Calculated properties

| compound | symmetry | case | method | remark | result |
|---|---|---|---|---|---|
| aluminum nitride | - | S–vacancy defect pair (S_N–v_Al), charge +1, spin 3/2, about Cs symmetry, nucleus: Al with 4 N at 1.88 to 1.89 Å, 1.88 Å from the atom with the most spin, mean of 2 alike, the lower in isotropic coupling's size of 2 such | DD-PBE0 on HSE06 geometries | the ground state is unsure; the isotropic part lacks core polarization | isotropic hyperfine parameter a for ²⁷Al -9.33 MHz; ²⁷Al dipolar hyperfine coupling b (A∥ = a_iso + 2b) 0.31 MHz |
| amorphous In-Zn oxide (In:Zn = 1:2) | - | O atom (bonded to 2 In and 2 Zn; 3.09 Å from the defect) at an O vacancy holding one H (charge -1; as H on metal; the missing O was bonded to 2 In and 2 Zn; nearest metals In at 1.9 Å, Zn at 2.1 Å, Zn at 2.1 Å, In at 2.2 Å and Zn at 3.5 Å) | HSE06 on r2SCAN geometries | such values missed their lab check; a learned potential made the glass; it may ionize in a larger cell; metals trap two of the electrons, and in HSE06 such forms are almost never as stable as charge +1 | ¹⁷O quadrupolar coupling constant C_Q -3.84 MHz |
| sapphire (alumina) | - | Ca–Ge defect pair (Ca_Al–Ge_Al), charge -1, spin 1/2, about C3 symmetry, nucleus: Ca with 6 O at 2.07 to 2.29 Å, part of the defect, 2.88 Å from the atom with the most spin | DD-PBE0 on HSE06 geometries | this charge is never the stable one; the isotropic part lacks core polarization | a_iso for calcium-43 0.73 MHz; anisotropic ⁴³Ca hyperfine constant b (A∥ = a + 2b) -0.11 MHz |
| SiGe:Mg (F-43m, N_Mg = 7.3×10²⁰ cm⁻³, 3.12% of Si sites) | - | ordered alloy supercell, periodic charge-neutral doping, pristine r2SCAN lattice constants | DFT (r2SCAN) | not checked against measurements | change in the Fermi level's distance below the VBM on including SOC (rigid bands of the undoped host holding as many holes) 0.056 eV |
| HZO | Pc | La–Y defect pair (La_Zr–Y_Hf), polar orthorhombic phase, Hf and Zr in alternate (001) planes, charge -1, spin 1/2, about C1 symmetry, nucleus: Y with 7 O at 2.19 to 2.31 Å, part of the defect, 4.5 Å from the atom with the most spin | r2SCAN on HSE06 geometries | this charge is never the stable one | spin density integrated over the atom's Voronoi cell 0.000 electrons |
| reaction Ru(Me-amd)2(CO)2* + H* → Ru(Me-amd)(CO)2* + HMe-amd* on Ru/Si-terminated CsCl-type RuSi(110) | - | HMe-amd: N,N'-dimethylacetamidine, Me-amd: N,N'-dimethylacetamidinate | rev-vdW-DF2 | the saddle is only one stage's, and another may be higher; the barrier may be far too high, as the path may not begin at the reactant's lowest pose; DFT didn't follow the whole path | ΔE_ZPE‡ for the forward reaction -0.11 eV |
| a-SiO2 with 4.1 surface OH sites per nm² | - | band of the bend of CH bonded to two C and Ru (mixed with the C-C stretch of CH bonded to two C and Ru; the highest in wavenumber of 3 such; 2 modes per cell) at the reacting site before the step O-H* + O-Ru(EtCp)* → (O)2Ru* + EtCpH (earlier: Ru(EtCp)(dmpd) binds at O-H and loses dmpd as Hdmpd; dmpd = 2,4-dimethylpentadienyl), simulation cell of 1.5 nm² | r2SCAN+rVV10 | such values missed their lab check in r2SCAN+rVV10; one small patch, and a learned potential made the glass | intensity-weighted average harmonic wavenumber 1232 cm⁻¹ |
| unpassivated clean GaP(110) surface | - | reaction Mg (adatom) + Ga (top layer) → Mg (top layer) + Ga (adatom) (incorporation of an adatom), surface supercell of 1.25 nm² | HSE06-D3(BJ)//r2SCAN+rVV10 | not checked against measurements | energy change on incorporation (negative if favorable) -0.39 eV |
| the reaction chd* → cyclo[CH2CHCHCHCHCH]* + H* on Ru(0001) precovered with 2.5 acac per nm² | - | 1.59 nm² cell, acac: acetylacetonate, chd: 1,3-cyclohexadiene | optB88-vdW//rev-vdW-DF2 | the same calculation in rev-vdW-DF2 missed its lab check on clean surfaces' barriers; the clean surface's cell may differ in width | ΔEa,app (covered − clean), with gas-phase reference states 0.82 eV |
| BN | F-43m | Mg on B's site next to interstitial H, charge +1, spin 1/2, about Cs symmetry, nucleus: B with 4 N at 1.52 to 1.57 Å, 1.52 Å from the atom with the most spin, mean of 2 alike | hybrid DFT (HSE06) | probably depends on the cell's size; in a test radical the isotropic part was over 25% off the all-electron value | principal ¹¹B hyperfine coupling constant of smallest magnitude -12.2 MHz; boron-11 HFC principal value (second largest in magnitude) -15.4 MHz; ¹¹B principal hyperfine component Azz (largest in magnitude) -17.6 MHz; core contribution to A_iso(¹¹B) 0.48 MHz |
| dissociation step *CHNC → *CH + *CN on the (110) facet of CoSi2 terminated by both Co and Si | - | - | rev-vdW-DF2 | not checked against measurements | energy of reaction with all species adsorbed separately -0.11 eV |
| rutile germanium dioxide | - | Al–Ga defect pair (Al_Ge–Ga_Ge), energetically preferred configuration in each charge state | hybrid DFT (HSE06) | the pair may not be bound; the supercell may bias an open shell's anisotropy; not checked against measurements | defect level E(-1/-2) − Ev, hydrostatic strain with ΔV/V₀ = -1.5% 0.868 eV; defect level E(-1/-2) − Ev, hydrostatic strain with ΔV/V₀ = +1.5% 0.833 eV; ε(-1/-2) − E_VBM at -2% biaxial (001) strain 0.905 eV; ε(-1/-2) − E_VBM at +2% biaxial (001) strain 0.799 eV; thermodynamic transition level ε(-1/-2) relative to the valence band maximum, uniaxial stress along [100] giving -1% strain 0.865 eV; thermodynamic transition level ε(-1/-2) relative to the valence band maximum, uniaxial stress along [100] giving +1% strain 0.849 eV |
| SrHfO3 perovskite, Sr site shared with 1 Bi and 1 K per 8 formula units | - | Pm-symmetry configuration, lowest in energy of those found, stress σ = 0 | r2SCAN+rVV10 | not checked against measurements | O contribution to the valence band maximum 0.86; Bi contribution to the valence band maximum 0.10; proportion of the conduction band edge derived from hafnium states 0.81; proportion of the conduction band edge derived from strontium states 0.09; proportion of the conduction band edge derived from oxygen states 0.07 |
| tetragonal rutile tin dioxide | - | Cd replacing Sn, charge 0, spin 1, about D2h symmetry, nucleus: Sn with 6 O at 2.06 Å, 3.72 Å from the atom with the most spin, mean of 4 alike | r2SCAN on HSE06 geometries | the isotropic part lacks core polarization | Fermi contact term of the ¹¹⁹Sn hyperfine interaction 11.6 MHz; A_dip(¹¹⁹Sn) (A∥ = A_iso + 2A_dip) -0.26 MHz |
| the aqueous conversion of [Mn(C2H3O2)2(H2O)3] (octahedral, sextet, ligand bound by 3 carboxyl O) to [Mn(C2H3O2)2(H2O)4] (octahedral, sextet, ligand bound by 2 carboxyl O) | - | balanced by liquid water; ligand, in any protonation state: acetate | ωB97M-V/SMD//B3LYP-D4 with 12 explicit outer waters and a learned potential's vibrations | not checked against measurements; unsure by about 10 kJ/mol; a structure keeps a stray imaginary mode | ΔG⦵ at 25 °C 11.0 kJ/mol |
| CH3CHCHC on the Al/Cu-terminated η2-CuAl(001) surface, with a the longest and b the shortest cell axis | - | - | rev-vdW-DF2 | this method missed its lab check | formation energy relative to CH4(g) and H2(g) 4.37 eV |